r2SCAN gives Np$_{2}$K$_{2}$O$_{7}$ (Imma, #74) an electron DOS effective mass of 2.2 m₀, an electron effective density of states (Nc) at 300 K of 8.1e+19 per cm³, a spacing of the two lowest conduction bands in the spin channel of the CBM of 0.02 eV, a spin splitting between the conduction band edges of 0.09 eV, a valence band DOS mass of 23 m₀ and a valence-band effective DOS at 300 K of 2.8e+21 per cm³.
r2SCAN predicts that Y$_{13}$La$_{3}$O$_{24}$ (C2, #5) has an electron DOS effective mass of 0.64 m₀, an electron effective density of states (Nc) at 300 K of 1.3e+19 per cm³, a gap to the next-higher conduction band of 0.55 eV, a m$_{h}$* of 4.4 m₀, a valence band DOS mass of 5.8 m₀ and a valence-band effective DOS at 300 K of 3.5e+20 per cm³.